DFT results

When Ta₂HfSb (Cmcm) is calculated with DFT-PBEsol, the magnetic moment per atom is 0.0 μ_B/atom.